1. Co(CO)2(NO) + Si2H6 → Co(SiH3)2(CO)2(NO) (gas phase, oxidative addition): ωB97X-D3(BJ) interatomic distance of the second reactant's Si–Si bond involved in the reaction 2.33 Å, Si–Si Mayer BO (reacting bond of reactant 2) 0.95, partial atomic charge (Hirshfeld) on the reacting silicon of the second reactant 0.2 e
2. 2H-tungsten(IV) selenide, Ag atom occupying a W lattice site (Ag_W), under the most favourable growth conditions for the dopant, Δμ_Ag = -0.16 eV and Δμ_W = -1.74 eV relative to the elemental phases: r²SCAN+rVV10 with HSE06 band edges (remark: not checked against measurements) formation energy in the +1 charge state with the Fermi level at the valence band maximum 3.54 eV, formation energy in the -2 charge state with the Fermi level at the valence band maximum 5.62 eV, formation energy in the -3 charge state with the Fermi level at the valence band maximum 7.25 eV
3. copper (Cu) in Fm-3m, cubic, interstitial H paired with Si substituting for Cu, supercell of 108 sites, pair distance 3.16 Å, 3 shared host neighbours, H with 6 neighbouring Cu: DFT (r2SCAN) minimum H-Cu distance 1.82 Å
4. gas-phase reaction GeH3(NMe2) → GeH4 + MeN=CH2: CCSD(T)//PBE0-D3(BJ) (remark: not checked against measurements) enthalpy of activation at 298 K (one step) 329.1 kJ/mol
5. C_i at the Σ5 (210)[001] STGB of CsCl-type RuAl, area per solute atom of 1.19 nm²: DFT (r2SCAN) (remark: not checked against measurements; the host has moments that may be an artifact) Rice-Wang strengthening energy per solute atom (positive = strengthening, negative = embrittling), solute left at its as-cleaved site -0.56 eV, work of separation with solute minus that without, per area (solute not moved to another surface site after cleavage) -0.08 J/m2, E_seg^FS of an interstitial solute from bulk RuAl, solute kept at its as-cleaved position (negative = bound) -1.17 eV
6. gas-phase dissociative electron attachment e⁻ + AlCl2(OEt) → AlCl(OEt)⁻ + Cl: ωB97M-V//ωB97X-D3(BJ) (remark: not checked against measurements) 0 K thermochemical threshold energy 3.04 eV
7. vacuum-separated Hf0.5Zr0.5O2 (111) slab containing 2 cation layers and constructed from the monoclinic structure (space group P21/c), Hf planes alternating with Zr planes, no capping or adsorbates: r²SCAN+rVV10 (remark: this method missed its lab check) expansion (+) or contraction (−) of the 1–2 cation layer spacing relative to bulk (numbering starts at the outermost layer, both faces averaged) -1.2 %
8. dissociation Al(C2H5)(acac)* → Al(C2H5)* + acac* on the Al/Ni-terminated NiAl(110) surface, acac: acetylacetonate: harmonic transition-state theory on RPBE//rev-vdW-DF2 log10(k_1/s⁻¹), forward step, T = 200 °C -0.3, log10(k_1/s⁻¹), forward step, T = 300 °C 2.0, log10(k_1/s⁻¹), forward step, T = 400 °C 3.7, log10 of the reverse rate constant in s⁻¹ at 300 °C, per site at unit coverages 8.3
9. gaseous TiCpBr3, name: tribromo(cyclopentadienyl)titanium: binary-encounter-Bethe (BEB) theory on Hartree-Fock orbitals with an ωB97M-V threshold (remark: not checked against measurements; Hartree-Fock's electronic state may differ from DFT's) total electron impact ionisation cross-section at 70 eV 24.7 Å², total electron impact ionisation cross-section at 100 eV 23.6 Å², total electron impact ionisation cross-section at 200 eV 18.3 Å², total electron impact ionisation cross-section at 500 eV 10.6 Å², total electron impact ionisation cross-section at 1000 eV 6.37 Å²
10. zinc-blende gallium monophosphide, interstitial Co (Co_i): r²SCAN with HSE06 band edges (remark: a lower state may be missing; such peaks were too low in GaN) luminescence peak if a centre of charge 0 captures a hole radiatively 1.01 eV
11. OH-terminated m-HfO2(-111) (terminal OH: 2.3 nm⁻², bridging OH: 2.3 nm⁻²), C atom (bonded to 2 H, C and Zn, and to Hf of the surface) of intact adsorbed ZnEt2, adsorbed at a surface density of 0.76 × 10¹⁴ per cm²: r²SCAN+rVV10 shortest C–H bond 1.10 Å, largest bond length d(C–H) 1.11 Å, d_C-C 1.53 Å, bond distance R(C–Zn) 2.07 Å, d(C–Hf_surf) 2.61 Å, height relative to the topmost heavy atom of the surface before adsorption 1.0 Å
12. one F atom replacing one O atom in a-In2O3, at an O site with original In–O bond lengths of 2.09, 2.10 and 2.17 Å, E_F at the CBM, referenced to ½F2 and ½O2: HISS (remark: a learned potential made the glass; not checked against measurements; one site in one model) defect formation energy, q = +1 -1.37 eV, defect formation energy, q = -1 0.47 eV
13. hexafluoroacetylacetone (enol) adsorbed on bare α-quartz SiO2(0001), closed by siloxane bridges, associative (non-dissociative) adsorption at 0.70 nm⁻²: RPBE-D3//r²SCAN+rVV10 (remark: not checked against measurements) binding energy to the surface (negative if bound) -0.40 eV
14. zinc-blende indium monophosphide, antisite P on the In sublattice (P_In), lowest formation energy configuration for each q: DFT (r2SCAN) diagonal component of the isotropic elastic dipole tensor, P_11 = P_22 = P_33 (charge state +2, E_F at VBM, positive for lattice expansion) -5.2 eV
15. Zr_Ti substitutional defect at the 180° DW on (100) in tetragonal PbTiO3, a and b fixed to the SrTiO3 lattice, q = 0, defect site (0.5, 0.5, 0.5) in the paraelectric reference cell, 145 Å² of wall per defect: r²SCAN+rVV10 d_min(Zr) at the lowest-energy domain-wall site 2.02 Å, Bader charge on Zr at the lowest-energy domain-wall site 2.65 e, shortest bond length of Zr in the energetically favoured domain 1.96 Å, QTAIM (Bader) net charge of Zr in its favored domain 2.63 e
16. bare CoSi2(111), ending in a Si-Co-Si trilayer, surface Co atom (bonded to 7 Si, and to Si of the adsorbate; 0.4 Å below the adsorbate-free surface's top heavy atom) beside intact adsorbed SiH2(NEt2)2, coverage 0.91 per nm²: PBEsol ΔSCF on r²SCAN+rVV10 geometries (remark: its lab check passed, but had no case like this; partly dissociated, with a bond stretched by over 18%; its calibration, in a metal, may not carry over; at best metastable, as a reacted form is lower) BE(Co 2p3/2) relative to the Fermi edge with single-line experimental calibration 778.67 eV
17. OH adsorbed on amorphous InGaZnO4 with 6.9 OH per nm², associative (non-dissociative) adsorption at 0.86 nm⁻²: r²SCAN+rVV10 (remark: one small patch, and a learned potential made the glass; the surface is metastable, as it has a lower form) q_ads (Bader, net) -0.67 e, change in vacuum level on adsorption 0.06 eV, adsorbate spin magnetic moment from Hirshfeld partitioning (absolute value) 0.00 Bohr magnetons
18. isolated Al⁰–Fe⁰ atom pair, minimum-energy electronic state among those found: scalar-relativistic r²SCAN highest occupied one-electron energy level at an internuclear separation of 1.6 Å -3.96 eV, highest occupied one-electron energy level at an internuclear separation of 1.8 Å -3.89 eV, highest occupied one-electron energy level at an internuclear separation of 2 Å -4.06 eV, highest occupied one-electron energy level at an internuclear separation of 2.2 Å -4.23 eV
19. Ge in Fd-3m, intrinsic stacking fault on (111), under 3% tensile strain along the plane's normal, counting the work against that constant stress, repeated every 47 Å: HSE06 on r²SCAN geometries (remark: not checked against measurements; the cell has little or no gap; a shift away from the gap comes only from the repetition) computed band-gap shrinkage 0.023 eV, valence band edge shift with respect to the perfect crystal 0.032 eV, CBM shift relative to the perfect crystal 0.009 eV
20. Sr3Rh8B6 in Fmmm, r2SCAN structure, axes a < b < c: hybrid DFT (HSE06) specific Sharvin conductance, (001) plane 0.249 ×10¹⁵ S/m², specific Sharvin conductance, (100) plane 0.304 ×10¹⁵ S/m², specific Sharvin conductance, (010) plane 0.266 ×10¹⁵ S/m², specific Sharvin conductance, (110) plane 0.295 ×10¹⁵ S/m², specific Sharvin conductance, (101) plane 0.307 ×10¹⁵ S/m², specific Sharvin conductance, (011) plane 0.287 ×10¹⁵ S/m²
21. θ-aluminum(III) oxide, vacancy–vacancy complex (V_O–V_Al), charge -2, spin 1/2, on the Al site with 4 O at a mean 1.77 Å and the O site with 3 Al at a mean 1.83 Å, about Cs symmetry, nucleus: Al with 6 O at 1.84 to 1.96 Å, part of the defect, 4.75 Å from the atom with the most spin: r²SCAN on HSE06 geometries (remark: the isotropic part lacks core polarization) a_iso(²⁷Al) -0.45 MHz, axial part b of the aluminum-27 hyperfine interaction (A∥ = A_iso + 2b) 0.29 MHz
22. gaseous MoF2Cl2, name: dichlorodifluoromolybdenum: ωB97M-V//ωB97X-D3(BJ) multiplicity of the most stable spin state 3
23. Co–F bond in gas-phase CoF: ωB97M-V//ωB97X-D3(BJ) (remark: not checked against measurements; a ground state's spin is unsure; spin-contaminated) bond cleavage energy at 0 K 4.87 eV
24. wurtzite GaN with B on 4.17% of the cation sites, (0001) film at 0% biaxial strain, one quasi-random Ga46B2N48 cell, single domain: r²SCAN+rVV10 (remark: not checked against measurements) second-order elastic constant C11 374 GPa, second-order elastic constant C12 138 GPa, second-order elastic constant C13 100 GPa, second-order elastic constant C33 414 GPa, second-order elastic constant C44 100 GPa
25. C adatom on the mixed Co/Si-terminated CoSi(100) surface, 1.3 C/nm², most stable site: rev-vdW-DF2 (remark: this method missed its lab check on pure metals; the clean slab may be magnetic) energy change for decomposition of gaseous CH4 into adsorbed C and 2 H2(g) (negative if energy is released) 2.56 eV
26. the gas-phase ligand exchange WOCl4 + AlH(CH3)2 → WH(O)Cl3 + Al(CH3)2Cl: PBE0-D3(BJ)//ωB97X-D3(BJ) (remark: not checked against measurements) ΔH_r(T = 298 K) -94.3 kJ/mol
27. zinc-blende GeSi, Ga atom occupying a Ge lattice site (Ga_Ge), ordered host, 1×10²⁰ defects per cm³ in charge state -1, excluding free-carrier scattering: PBEsol (partly with r²SCAN force constants) + T-matrix and Boltzmann transport (remark: the same calculation in r2SCAN missed its lab check on dopants that give free carriers; the real, disordered material conducts heat much less well) average rate of phonon scattering by defects at 0.5 THz 0.0013 ns⁻¹, average rate of phonon scattering by defects at 1 THz 0.021 ns⁻¹, average rate of phonon scattering by defects at 1.5 THz 0.11 ns⁻¹, average rate of phonon scattering by defects at 2 THz 0.87 ns⁻¹, average rate of phonon scattering by defects at 3 THz 13 ns⁻¹, average rate of phonon scattering by defects at 4 THz 12 ns⁻¹
28. HfO2 on GaAs(110), model's only O atom bonded to one Ga and one Hf in the amorphous HfO2 in a stack: PBEsol on HSE06 geometries (remark: atoms' shifts narrowly missed their lab check; one small model of the interface) O 1s binding energy shift without final-state screening, with zero at the mean line inside the amorphous HfO2 film -1.00 eV
29. Ga-Zn-O in the amorphous phase (Ga:Zn at. ratio 5:1), O atom (bonded to 1 Ga and 2 Zn; to 2 Ga and 2 Zn without the defect; 2.58 Å from the defect) at an O vacancy holding one H (charge +1; as H on metal; the missing O was bonded to 2 Ga and 2 Zn; nearest metals Ga at 1.9 Å, Zn at 2.0 Å, Zn at 2.3 Å, Ga at 2.4 Å and Ga at 3.2 Å): LAK on r²SCAN geometries (remark: such values missed their lab check; a learned potential made the glass) oxygen-17 quadrupolar coupling C_Q 4.99 MHz
30. gas-phase reaction Ag(hfac)(vtms) → Ag(hfac) + SiMe3(vinyl), hfac: hexafluoroacetylacetonato, vtms: vinyltrimethylsilane: a collision-limit estimate on ωB97M(2)//PBE0-D3(BJ) (remark: not checked against measurements) log10(k∞,max/s⁻¹) at 200 °C 4.7, log10(k∞,max/s⁻¹) at 300 °C 7.3, log10(k∞,max/s⁻¹) at 400 °C 9.1
31. Si0.5Ge0.5(100)-(2×1), with one Cl on each dimer atom versus amorphous Al2O3 with 7.2 OH per nm², initial uptake of SiH2Cl2 with no inhibitor, precursor partial pressure 10 Pa: transition-state theory on HSE06-D3(BJ)//r²SCAN+rVV10 (no better than guessing on published processes) (remark: r2SCAN+rVV10 missed its lab check on sticking probabilities; first steps on ideal surfaces, not a film's selectivity; one patch of a glass that a learned potential made; the limits are for a further step that takes 1 s or no time; the slab has a lower form; this approach missed its lab check on selectivity; uptake on Al2O3 may be too high; uptake on Cl-terminated SiGe may be too low) lower limit of [log10 R_uptake(Cl-terminated SiGe) − log10 R_uptake(Al2O3)] at 400 °C -26.1, lower limit of [log10 R_uptake(Cl-terminated SiGe) − log10 R_uptake(Al2O3)] at 500 °C -24.9, lower limit of [log10 R_uptake(Cl-terminated SiGe) − log10 R_uptake(Al2O3)] at 600 °C -23.9, upper bound on log10 of the uptake rate ratio of Cl-terminated SiGe to Al2O3 at 400 °C -12.3, upper bound on log10 of the uptake rate ratio of Cl-terminated SiGe to Al2O3 at 500 °C -11.2, upper bound on log10 of the uptake rate ratio of Cl-terminated SiGe to Al2O3 at 600 °C -10.2
32. AlN in the flat-layer P6_3/mmc-type hexagonal structure (planarity imposed), with Li on 4.17% and V on 4.17% of cation sites, σ = 0, single SQS configuration, Al44Li2V2N48: DFT (LDA) (remark: the same calculation in HSE06 missed its lab check) computed band gap (counting any defect levels) 0.39 eV